First-principles data

a free-standing Hf0.5Zr0.5O2 slab (parent phase: polar orthorhombic Pca21, orientation: (011), cation layers: 8) (polar axis c, Hf and Zr in alternate planes, with 1 × (O²⁻ added on the positive face and O²⁻ taken off on the negative face) per 37 Å² cell) was studied in LDA on r²SCAN+rVV10 geometries (remark: not checked against measurements), where its parent-crystal ΔE vs. bulk monoclinic (P21/c) equals 43.3 meV per cation. the sixth transition state in the aqueous cleavage of the Si-N bond of Si(NH2)2F-NHSiH3 (a cluster model of silicon nitride) by HF2⁻ (4 further explicit waters, etchant at 1 mol/L, associative path; at this point: Si-N breaks) was studied in B3LYP-D4/C-PCM, where its length of the Si–N bond to the leaving group equals 2.642 angstrom and its imaginary frequency magnitude equals 80 1/cm. Within B2GP-PLYP-D3(BJ)//ωB97X-D3(BJ), gaseous ZnMe(NEtMe) (name: (ethylmethylamido)(methyl)zinc) (remark: not checked against measurements) is found to have a vertical IP of 7.47 eV and an adiabatic ionization potential of 7.26 eV. Within r²SCAN+rVV10, monoclinic (P21/c) ZrO2 with Si on 6.25% of the cation sites (clamped to the polar phase's (001) plane at +1% biaxial strain, in its own lowest orientation, one quasi-random Zr30Si2O64 cell) is found to have a Born effective charge Z* of Si (average) of 3.89 e, a Born effective charge Z* of Zr (average) of 5.28 e and a Born effective charge Z* of O (average) of -2.60 e. Within ωB97X-D3(BJ), gaseous BiMe3 (name: trimethylbismuth) is found to have a distance between the central Bi atom and a coordinating C atom of 2.230 angstrom and a C–Bi–C angle of 93 deg. Within HSE06, a fluorine–arsenic defect pair (F_{O}–As_{Si}) in α-quartz silica [No. 154] (lowest-energy configuration for each charge state) (remark: the pair may not be bound; not checked against measurements) is found to have a (0/2+) level relative to the valence band maximum of 1.65 eV, a rate of change with pressure of E_T − E_V for the (+2/0) level of 146 meV/GPa and a d[E_C − ε(+2/0)]/dP of -41 meV/GPa. Within r2SCAN, a Zn atom (bonded to 4 O at 1.88 to 2.01 Å) in am-InGaZnO4 (melt-quench model no. 2, without defects) (remark: such values missed their lab check; a learned potential made the glass) is found to have a ⁶⁷Zn quadrupole coupling constant (C_Q) of 19.7 MHz and an EFG asymmetry parameter η of 0.53. the capture of a free electron by vapor-phase Zn(SiCl3)Cl with dissociation to ZnCl⁻ + SiCl3 was studied in B2GP-PLYP-D3(BJ)//ωB97X-D3(BJ) (remark: not checked against measurements), where its thermodynamic threshold energy at 0 K equals 0.93 eV.